* Ti2ZnO (Cmcm, #63), (001) facet, film 10.3 angstroms in thickness: DFT (LDA) density of electronic states g(E) within roughly 0.2 eV on either side of the Fermi level 0.713 states/eV per atom
* Mn2FeB2 (P4/mbm, #127), (101) facet, film 5.1 angstroms in thickness: DFT-HSE06 density of electronic states g(E) within roughly 0.2 eV on either side of the Fermi level 0.236 states/eV per atom, spin polarization ratio near the Fermi energy 6.53 %, largest single-site spin moment (m_max) 3.646 Bohr magnetons
* AuAg (Pmma), (001) surface, 20.0 Å film: DFT-PBEsol density of electronic states g(E) within roughly 0.2 eV on either side of the Fermi level 0.285 states/eV per atom
* BaMgPtGe2 (I-4m2): SG4 density of electronic states g(E) within roughly 0.2 eV on either side of the Fermi level 0.426 states/eV per atom